Simulation summary

According to DFT (r2SCAN), HfZrCuZn2Al in Cm has a shear modulus of 79 GPa and a Young's modulus of 195 GPa.
According to DFT (r2SCAN), B$_2$O$_5$Ti in Pbcn has a shear modulus of 62 GPa and a Young's modulus of 161 GPa.
According to DFT (r2SCAN), Ca$_3$O$_7$Sn$_2$ in Pnma has a shear modulus of 70 GPa and a Young's modulus of 181 GPa.
According to DFT (r2SCAN), AsBGe$_6$Ni$_{16}$Pt$_{16}$Si$_{24}$ in P1 has a shear modulus of 75 GPa and a Young's modulus of 197 GPa.
At the DFT (r2SCAN) level, Fe3N in C2221 shows a shear modulus of 76 GPa and a Young's modulus of 198 GPa. As measured, Fe3N (ε, P6322) has a shear modulus of 78 GPa and a Young's modulus of 203 GPa.
At the DFT (r2SCAN) level, antifluorite K$_2$O in Fm$\bar{3}$m shows a shear modulus of 15 GPa and a Young's modulus of 39 GPa.
At the DFT-PBEsol level, CsLuN$_6$Y$_2$Zr$_2$ in P$\bar{3}$m1 shows a shear modulus of 87 GPa and a Young's modulus of 219 GPa.
At the DFT (r2SCAN) level, SrCaBe4Al4N8 in P4/m shows a shear modulus of 125 GPa and a Young's modulus of 303 GPa.
At the DFT (r2SCAN) level, BiCuS$_3$Sr in Pnma shows a shear modulus of 26.9 GPa and a Young's modulus of 68.7 GPa.
At the DFT (r2SCAN) level, C$_6$MgTe$_4$TlZr$_{12}$ in P$\bar{6}$ shows a shear modulus of 87 GPa and a Young's modulus of 212 GPa.
According to DFT (r2SCAN), SrTa2O6 in Pnma has a shear modulus of 82 GPa and a Young's modulus of 205 GPa.
According to DFT (r2SCAN), Be$_2$MgN$_2$ in P6$_3$/mmc has a shear modulus of 129 GPa and a Young's modulus of 315 GPa.
According to r2SCAN+rVV10, beta-NaFeO2-type GaLiSe$_2$ has a shear modulus of 19 GPa and a Young's modulus of 50 GPa.
According to DFT (r2SCAN), GdGe39SbTe8Se31 in P1, triclinic has a shear modulus of 12 GPa and a Young's modulus of 28 GPa.
At the DFT (r2SCAN) level, C$_{31}$Sc$_{12}$Ta$_8$Ti$_{12}$ in Pm$\bar{3}$m shows a shear modulus of 173 GPa and a Young's modulus of 418 GPa.
According to DFT (r2SCAN), RuTeS in Pbca has a shear modulus of 93 GPa and a Young's modulus of 228 GPa.
At the DFT (r2SCAN) level, Al$_2$Ga$_2$NbZr in C2/m shows a shear modulus of 74 GPa and a Young's modulus of 184 GPa.
According to DFT (r2SCAN), N$_2$W in Pa$\bar{3}$ has a shear modulus of 91 GPa and a Young's modulus of 251 GPa.
At the DFT (r2SCAN) level, C$_2$GeTaY$_2$ in P6$_3$/mmc shows a shear modulus of 95 GPa and a Young's modulus of 233 GPa.
According to r2SCAN+rVV10, F$_8$MnNi in P2/c has a shear modulus of 27 GPa and a Young's modulus of 67 GPa.
At the r2SCAN+U level, O$_5$Sc$_2$V in P2$_1$/m shows a shear modulus of 61 GPa and a Young's modulus of 162 GPa.
According to DFT (r2SCAN), TeV$_2$ in Pmmn has a shear modulus of 36 GPa and a Young's modulus of 93 GPa.
According to DFT (r2SCAN), F$_7$GaMg$_2$ in P4$_2$/mnm has a shear modulus of 42 GPa and a Young's modulus of 107 GPa.
According to DFT-PBEsol, Ge$_3$O$_8$Pt in C2/m has a shear modulus of 117 GPa and a Young's modulus of 301 GPa.
According to DFT (r2SCAN), Ca$_4$O$_{12}$Sn$_3$Ti in R$\bar{3}$ has a shear modulus of 62 GPa and a Young's modulus of 162 GPa.
At the DFT (r2SCAN) level, GaMg$_2$Pt in P6$_3$/mmc shows a shear modulus of 54 GPa and a Young's modulus of 137 GPa.
At the DFT (r2SCAN) level, F$_4$Pb$_2$SeZn in Pmn2$_1$ shows a shear modulus of 21 GPa and a Young's modulus of 57 GPa.
At the DFT (r2SCAN) level, Nb$_5$Pd$_5$Te$_2$ in P$\bar{4}$m2 shows a shear modulus of 31 GPa and a Young's modulus of 78 GPa.
According to DFT (r2SCAN), NiIr2ZnGaGe2 in P4/nmm has a shear modulus of 35 GPa and a Young's modulus of 98 GPa.
At the DFT (r2SCAN) level, AlKLa$_8$O$_{40}$Ta$_8$Ti$_3$ in P$\bar{1}$ shows a shear modulus of 26 GPa and a Young's modulus of 65 GPa.
At the r2SCAN+rVV10 level, Bi$_2$La$_4$O in I4/mmm shows a shear modulus of 30 GPa and a Young's modulus of 78 GPa.
At the r2SCAN+rVV10 level, AuCu$_3$I$_4$ in P$\bar{4}$3m shows a shear modulus of 8 GPa and a Young's modulus of 22 GPa.